First-principles data

intermetallic V2Ag3Zn (#123) by PET-OMAD-S (machine-learned potential) (remark: not the ground state) -> elastic constant C44 74.81 GPa, Poisson's ratio νH in the Hill approximation 0.386, speed of sound (longitudinal, polycrystalline) 4.540 km/s, transverse elastic wave velocity in the polycrystal 1.955 km/s, Debye temperature from elastic constants 267.6 K
intermetallic AlZr3Ti2 (#123) by EAM (force field) -> elastic constant C44 44.63 GPa, Poisson's ratio νH in the Hill approximation 0.378, speed of sound (longitudinal, polycrystalline) 4.811 km/s, transverse elastic wave velocity in the polycrystal 2.131 km/s, Debye temperature from elastic constants 261.5 K
VPbO2 (vanadium lead oxide) (#166) by SevenNet-l3i5 (machine-learned potential) -> elastic constant C44 18.41 GPa, Poisson's ratio νH in the Hill approximation 0.424
TaWInC (P-6m2) by PET-MAD-S 1.6 (machine-learned potential) -> elastic constant C44 92.48 GPa, Poisson's ratio νH in the Hill approximation 0.268, speed of sound (longitudinal, polycrystalline) 4.506 km/s, transverse elastic wave velocity in the polycrystal 2.537 km/s, Debye temperature from elastic constants 339.8 K
ordered Ba0.75Ca0.25Se (#123) by PET-OMat-S (machine-learned potential) -> elastic constant C44 16.38 GPa, Poisson's ratio νH in the Hill approximation 0.251, speed of sound (longitudinal, polycrystalline) 3.815 km/s, transverse elastic wave velocity in the polycrystal 2.200 km/s, Debye temperature from elastic constants 222.3 K
Ba5Au2O8 (barium gold oxide) (#139) by MACE-MPA-0 (machine-learned potential) -> elastic constant C44 19.96 GPa, Poisson's ratio νH in the Hill approximation 0.353
intermetallic Mg3ZrIr4 (#123) by SevenNet-0 (machine-learned potential) -> elastic constant C44 53.68 GPa, Poisson's ratio νH in the Hill approximation 0.383, speed of sound (longitudinal, polycrystalline) 3.967 km/s, transverse elastic wave velocity in the polycrystal 1.727 km/s, Debye temperature from elastic constants 229.7 K
HfPd2In (Fm-3m) by rVV10 -> elastic constant C44 65.29 GPa, Poisson's ratio νH in the Hill approximation 0.383
Na2LiInBr6 (sodium lithium indium bromide) (#146) by PBEsol -> elastic constant C44 4.79 GPa, Poisson's ratio νH in the Hill approximation 0.262, speed of sound (longitudinal, polycrystalline) 2.426 km/s, transverse elastic wave velocity in the polycrystal 1.378 km/s, Debye temperature from elastic constants 147.8 K
HfRuCuSi2 (I-4m2) by MACE-MPA-0 (machine-learned potential) -> elastic constant C44 71.60 GPa, Poisson's ratio νH in the Hill approximation 0.338, speed of sound (longitudinal, polycrystalline) 5.523 km/s, transverse elastic wave velocity in the polycrystal 2.735 km/s, Debye temperature from elastic constants 372.6 K
CaIr2Al3 (P4/mmm) by SevenNet-0 (machine-learned potential) (remark: doubtful: it relaxed to a cell whose proportions differ from the given one's by over 8%) -> elastic constant C44 46.07 GPa, Poisson's ratio νH in the Hill approximation 0.394, speed of sound (longitudinal, polycrystalline) 4.340 km/s, transverse elastic wave velocity in the polycrystal 1.817 km/s, Debye temperature from elastic constants 239.8 K
HgGaSbTe (#160) by PET-MAD-S 1.6 (machine-learned potential) -> elastic constant C44 17.83 GPa, Poisson's ratio νH in the Hill approximation 0.307, speed of sound (longitudinal, polycrystalline) 3.198 km/s, transverse elastic wave velocity in the polycrystal 1.686 km/s, Debye temperature from elastic constants 176.7 K